Formula; Space group; Case; Functional; Remark; Result
titanium molybdenum nitride TiMoN2; P-6m2; pressure: 4 GPa; DFT (PBEsol); -; "density of electronic states g(E) within roughly 0.2 eV on either side of the Fermi level 0.567 states/eV per atom; mean Fermi velocity ⟨vF⟩ 2.730 10⁵ m/s"
strontium copper antimonide SrCu2Sb2; P4/nmm; -; DFT (r2SCAN); -; density of electronic states g(E) within roughly 0.2 eV on either side of the Fermi level 0.293 states/eV per atom
C11b CuZr2; -; -; DFT (PBE); -; "density of electronic states g(E) within roughly 0.2 eV on either side of the Fermi level 0.610 states/eV per atom; mean Fermi velocity ⟨vF⟩ 3.998 10⁵ m/s"
S1 Te7 Ti2 W2; -; 2D sheet; rev-vdW-DF2; -; density of electronic states g(E) within roughly 0.2 eV on either side of the Fermi level 0.608 states/eV per atom
vanadium niobium sulfide VNbS4; -; 2D sheet; WC; -; "density of electronic states g(E) within roughly 0.2 eV on either side of the Fermi level 0.580 states/eV per atom; spin polarization around the Fermi energy -28.01 %; largest local spin magnetic moment μ_spin 0.860 Bohr magnetons"
C1 Si3; R3m; pressure: 15 GPa; DFT (PBEsol); -; "density of electronic states g(E) within roughly 0.2 eV on either side of the Fermi level 0.252 states/eV per atom; mean Fermi velocity ⟨vF⟩ 9.591 10⁵ m/s"
C2 Ge1 Si2 Sn1; Cm; (100) plane strained biaxially by -1.5%; DFT-LDA; -; "density of electronic states g(E) within roughly 0.2 eV on either side of the Fermi level 0.104 states/eV per atom; E_strained − E_unstrained 6.295 meV per atom; average in-plane normal stress (+ tensile, − compressive) -4.644 GPa"
Ag4In2SnSb; Pmm2; at 6 GPa; DFT (PBE); -; density of electronic states g(E) within roughly 0.2 eV on either side of the Fermi level 0.382 states/eV per atom
chromium aluminum carbide MAX phase; P6_3/mmc; -; DFT (PBEsol); -; density of electronic states g(E) within roughly 0.2 eV on either side of the Fermi level 0.809 states/eV per atom
InNi3; Pmmm; -; DFT-LDA; -; "density of electronic states g(E) within roughly 0.2 eV on either side of the Fermi level 1.054 states/eV per atom; mean Fermi velocity ⟨vF⟩ 2.310 10⁵ m/s; largest local spin magnetic moment μ_spin 0.001 Bohr magnetons"
Mg-Cu-Zn compound MgCu6Zn; P4/mmm; (110) plane strained biaxially by +0.8%; PBEsol+D3(BJ); -; density of electronic states g(E) within roughly 0.2 eV on either side of the Fermi level 0.293 states/eV per atom
tungsten titanium silicide WTiSi2; Pmc2_1; -2% axial strain in the [001] direction; rSCAN; -; density of electronic states g(E) within roughly 0.2 eV on either side of the Fermi level 0.633 states/eV per atom
4H-Au; P63/mmc; -; DFT (r2SCAN); -; "density of electronic states g(E) within roughly 0.2 eV on either side of the Fermi level 0.271 states/eV per atom; mean Fermi velocity ⟨vF⟩ 14.09 10⁵ m/s"
cubic double perovskite strontium chromium rhenium oxide; -; (001) plane strained biaxially by +0.5%; DFT (PBE); doubtful; "density of electronic states g(E) within roughly 0.2 eV on either side of the Fermi level 0.257 states/eV per atom; spin polarization around the Fermi energy -99.96 %; largest local spin magnetic moment μ_spin 2.339 Bohr magnetons; E_strained − E_unstrained 0.489 meV per atom; average in-plane normal stress (+ tensile, − compressive) 1.569 GPa"
C1 N4 Ta2 V3; P3m1; -; DFT (PBE); -; density of electronic states g(E) within roughly 0.2 eV on either side of the Fermi level 0.374 states/eV per atom
PrNi2Sb2; I4/mmm; -; DFT (PBE); not the ground state; "density of electronic states g(E) within roughly 0.2 eV on either side of the Fermi level 1.914 states/eV per atom; spin polarization around the Fermi energy 75.70 %; largest local spin magnetic moment μ_spin 2.226 Bohr magnetons"